First-principles data

Compound & Symmetry & Case & Theory & Calculated energy gap between occupied and unoccupied states [eV] \\
\hline
InGa5As3Sb3 & Pm & - & r²SCAN+rVV10 & 0.000 \\
Ga2AsSb & P1 & substitutional Sn impurity at the Ga site (Sn_Ga) (site 4 of 4), 1 of 16 replaced & SOGGA & 0.000 \\